First-principles data

* InP, H at an interstitial site neighboring a substitutional S impurity at the P site, charge 0, atom: In with 3 P at 2.55 Å and 1 S at 2.58 Å, 2.6 Å from the defect: r2SCAN meta-GGA ground-state q_Bader(In) 0.89 e, shift in the QTAIM atomic charge of In from its value in the defect-free crystal 0.07 e